Computed values

r2SCAN+rVV10 predicts that tetragonal La2ZnSb4 (110) (No. 115) has a surface energy γ of 0.83 J/m². r2SCAN gives B2 YAl (211) a surface energy γ of 1.26 J/m². r2SCAN predicts that orthorhombic HfVW (001) (No. 74) has a surface energy γ of 2.66 J/m². r2SCAN gives the (130) surface of cordierite (Mg2Al4Si5O18) a surface energy γ of 1.28 J/m². r2SCAN+D4 gives monoclinic C4S2F12 (001) (No. 14) a surface energy γ of 0.09 J/m². r2SCAN gives cubic Ba2ScSbO6 (110) (No. 225) a surface energy γ of 1.46 J/m². r2SCAN predicts that hexagonal Zr4Al3C6 (0001) (No. 194) has a surface energy γ of 1.82 J/m². r2SCAN predicts that orthorhombic MgScCrS4 (001) (No. 74) has a surface energy γ of 0.66 J/m². r2SCAN+rVV10 predicts that orthorhombic KAgSe2 (011) (No. 47) has a surface energy γ of 0.28 J/m². r2SCAN gives monoclinic TiPN3 (22-1) (No. 15) a surface energy γ of 1.45 J/m². r2SCAN gives the (10-11) surface of CaMg2As2 (P-3m1) a surface energy γ of 0.60 J/m². r2SCAN gives monoclinic Cu2B2TeSe3 (11-1) (No. 5) a surface energy γ of 0.26 J/m². r2SCAN+rVV10 gives tetragonal LaAg2Bi2 (111) (No. 129) (remark: perhaps lowered by a distortion) a surface energy γ of 0.51 J/m². r2SCAN gives the (21-30) surface of NiAs-type MnSb (P63/mmc) a surface energy γ of 0.90 J/m². r2SCAN gives tetragonal ZrNbGa (001) (No. 139) a surface energy γ of 1.62 J/m². r2SCAN gives the (001) surface of Zr21S8 (I4/m) a surface energy γ of 1.66 J/m². r2SCAN predicts that pyrochlore Gd2Mo2O7 (111) has a surface energy γ of 1.12 J/m². r2SCAN predicts that the (110) surface of V3Cr2 (I4/mmm) has a surface energy γ of 2.56 J/m². r2SCAN gives the (311) surface of Au2ZrAl (Fm-3m) (remark: perhaps lowered by a distortion) a surface energy γ of 1.33 J/m². r2SCAN gives fluorite-type PtAl2 (111) (No. 225) a surface energy γ of 1.29 J/m². r2SCAN gives orthorhombic LiSrAs (013) (No. 62) a surface energy γ of 0.76 J/m². r2SCAN+rVV10 gives hexagonal Sc2GeN (10-10) (No. 194) a surface energy γ of 1.47 J/m². r2SCAN gives orthorhombic AlSiCN (110) (No. 29) a surface energy γ of 2.52 J/m². r2SCAN predicts that orthorhombic Sr2Rh5B4 (010) (No. 69) has a surface energy γ of 1.38 J/m². r2SCAN gives cubic Al8SbAs7 (110) (No. 216) a surface energy γ of 0.80 J/m². r2SCAN predicts that rhombohedral KInO2 (10-11) (No. 166) has a surface energy γ of 0.82 J/m². r2SCAN predicts that hexagonal Mn5Si3 (10-12) (No. 193) has a surface energy γ of 1.73 J/m². r2SCAN+rVV10 predicts that monoclinic Sn5Se6 (40-1) (No. 12) has a surface energy γ of 0.27 J/m². r2SCAN gives cubic Ti6PdIn (221) (No. 200) a surface energy γ of 1.94 J/m². r2SCAN gives the (510) surface of Ni4AlGe3 (Cm) (no spin) a surface energy γ of 1.51 J/m². r2SCAN predicts that orthorhombic TaFeP (001) (No. 62) (treated as non-magnetic) has a surface energy γ of 2.77 J/m². r2SCAN predicts that monoclinic Cu2CdSiTeS3 (110) (No. 8) has a surface energy γ of 0.45 J/m².